DFT results

Task: estimate the PBEsol ΔSCF on r²SCAN+rVV10 geometries result for a Hf atom (in HfI3; bonded to 3 I, and to 3 O of the surface) of reacted HfI4 (split into HfI3 (on Hf and O) and I (on Hf)) on hydroxylated monoclinic HfO2(-111), with 2.3 terminal OH and 2.3 bridging OH per nm² (coverage 0.76 per nm²) (remark: not checked against measurements; other products may be lower; less sure for a transition metal in a compound).
Answer: Hf 4f7/2 XPS peak shift in binding energy, referenced to Hf with 4 bonded I neighbours in HfI4 vapour -1.48 eV